First-principles data

crystal; symmetry; system; functional; remark; result
cubic Co₂FeSi; Fm3̄m, no. 225; In on the Fe site, substitution level 1/8; BEEF-vdW; -; "density of states within about 0.4 eV of the Fermi level 0.951 states/eV per atom; spin polarisation near the Fermi level -63.29 %; net spin moment of the cell 40.38 μB; largest spin moment on one atom 2.839 μB"
tetragonal CaIr₂SiGe; P4/nmm, no. 129; neutral Ca vacancy defect, simulation box of 30 atoms; DFT-PBEsol; -; density of states within about 0.4 eV of the Fermi level 0.411 states/eV per atom
orthorhombic ordered Cu₂Te₀.₅Se₂.₅; Pmmn, no. 59; neutral Se vacancy defect (next to 4 Cu), simulation box of 40 atoms; DFT-r2SCAN; -; density of states within about 0.4 eV of the Fermi level 0.502 states/eV per atom
Pt4SSe4Te3; P1; P substituting for Se (site 4 of 4), 1 in 8; rev-vdW-DF2; doubtful: the average over energy may be far from the value at the Fermi level itself, and can even change the other way; density of states within about 0.4 eV of the Fermi level 0.323 states/eV per atom
NbW2MoS8; Imm2; Bi substituting for W, 1 in 4; GFN1-xTB (tight binding); doubtful: it relaxed to a cell whose proportions differ from the given one's by over 8%; density of states within about 0.4 eV of the Fermi level 0.561 states/eV per atom
tetragonal Pt₃Cu₂Al₃; P4mm, no. 99; -; TM; -; density of states within about 0.4 eV of the Fermi level 0.371 states/eV per atom
monoclinic In₃Ga₂AlN₃As₃; Cm, no. 8; -; WC; -; density of states within about 0.4 eV of the Fermi level 0.140 states/eV per atom
tetragonal ZrIr₂Pd; P4/mmm, no. 123; -; DFT (LDA); -; density of states within about 0.4 eV of the Fermi level 0.701 states/eV per atom
Zr5NiSb3; P63/mcm; Co substituting for Ni, 25% Co; HSEsol; -; density of states within about 0.4 eV of the Fermi level 0.476 states/eV per atom
trigonal Ru₂RhCo₅; P3m1, no. 156; -; DFT-r2SCAN; -; "density of states within about 0.4 eV of the Fermi level 1.006 states/eV per atom; spin polarisation near the Fermi level -22.67 %; largest spin moment on one atom 2.022 μB"
A15 Mo₃Ge; Pm3̄n, no. 223; As on the Mo site, substitution level 1/24; vdW-DF-cx; -; density of states within about 0.4 eV of the Fermi level 0.509 states/eV per atom
tetragonal ScIr₂In; P4/mmm, no. 123; neutral Ir vacancy defect, simulation box of 32 atoms; DFT-r2SCAN; -; density of states within about 0.4 eV of the Fermi level 0.278 states/eV per atom
half-Heusler MnIrSn; -; -; optB88-vdW; -; "density of states within about 0.4 eV of the Fermi level 0.872 states/eV per atom; spin polarisation near the Fermi level -34.81 %; largest spin moment on one atom 3.491 μB"
monoclinic Ti₅VC₃N₃; Pm, no. 6; neutral N vacancy defect (next to 5 Ti and 1 V), simulation box of 24 atoms; HSEsol; -; density of states within about 0.4 eV of the Fermi level 0.277 states/eV per atom
Nb3W; R-3m; neutral W-on-Nb antisite, 32-atom cell; HSE03; -; density of states within about 0.4 eV of the Fermi level 0.967 states/eV per atom
monoclinic Rb₂Cu₂HfTe₄; C2/m, no. 12; As on the Te site (3-fold site), x_As = 12.5%; DFT (LDA); doubtful; density of states within about 0.4 eV of the Fermi level 0.235 states/eV per atom
orthorhombic La₅Pd₂Al; Fmmm, no. 69; Sn on the Al site, substitution level 1/4; DFT-r2SCAN; -; density of states within about 0.4 eV of the Fermi level 1.078 states/eV per atom
tetragonal HfTa₂MoC₄; I4̄m2, no. 119; Sn on the Ta site (site 1 of 2), x_Sn = 25%; WC; -; density of states within about 0.4 eV of the Fermi level 0.327 states/eV per atom
D024 TiPd₃; P6₃/mmc, no. 194; As on the Ti site (site 2 of 2), x_As = 25%; AM05; -; density of states within about 0.4 eV of the Fermi level 0.525 states/eV per atom
trigonal Nb₅MoC₃N₃; P3m1, no. 156; neutral N vacancy defect (site 3 of 3), simulation box of 48 atoms; mBEEF; -; density of states within about 0.4 eV of the Fermi level 0.370 states/eV per atom
hexagonal GdAl₃C₃; P6₃/mmc, no. 194; neutral C vacancy defect (5-fold site), simulation box of 42 atoms; DFT-HSE06; -; "density of states within about 0.4 eV of the Fermi level 0.095 states/eV per atom; spin polarisation near the Fermi level 16.07 %; net spin moment of the cell 43.2 μB; largest spin moment on one atom 7.059 μB"
rhombohedral Sc₃HfAl₈; R3m, no. 160; Y on the Sc site (next to 12 Al, 1 Hf and 3 Sc), substitution level 1/12; DFT-r2SCAN; -; density of states within about 0.4 eV of the Fermi level 0.450 states/eV per atom
triclinic Ca₂MnN₃; P1̄, no. 2; -; PBEsol+SOC; -; "density of states within about 0.4 eV of the Fermi level 0.478 states/eV per atom; largest spin moment on one atom 0.021 μB"
Cr3Si-type triniobium aluminide; -; Re on the Nb site, substitution level 1/24; AM05; -; density of states within about 0.4 eV of the Fermi level 1.201 states/eV per atom
MnFe6CoB4; Cmm2; neutral B vacancy (next to 2 B and 8 Fe), 36-atom cell; DFT-r2SCAN; -; "density of states within about 0.4 eV of the Fermi level 0.515 states/eV per atom; spin polarisation near the Fermi level -34.02 %; net spin moment of the cell 55.37 μB; largest spin moment on one atom 2.812 μB"
monoclinic Ta₂WMo₂Si₃; C2/c, no. 15; -; optB88-vdW; -; density of states within about 0.4 eV of the Fermi level 0.505 states/eV per atom
monoclinic CaCoGa₄; P2₁/m, no. 11; -; HISS; -; density of states within about 0.4 eV of the Fermi level 0.349 states/eV per atom
Sc4CSe3; Cmmm; -; rev-vdW-DF2; -; density of states within about 0.4 eV of the Fermi level 0.373 states/eV per atom
MgW2O6; Pmn21; Sr substituting for Mg, 1 in 4; optB88-vdW; -; density of states within about 0.4 eV of the Fermi level 0.285 states/eV per atom
tetragonal Mg₂YSnN; P4/mmm, no. 123; neutral Y vacancy defect, simulation box of 30 atoms; DFT (LDA); -; density of states within about 0.4 eV of the Fermi level 0.303 states/eV per atom
tetragonal Mg₂Sc₂Ir₄B; I4/mmm, no. 139; N on the B site, substitution level 1/4; DFT-PBEsol; -; density of states within about 0.4 eV of the Fermi level 0.280 states/eV per atom
monoclinic Pt₃Cu₂Al₁₀; C2/m, no. 12; neutral Cu vacancy defect, simulation box of 45 atoms; HISS; -; density of states within about 0.4 eV of the Fermi level 0.298 states/eV per atom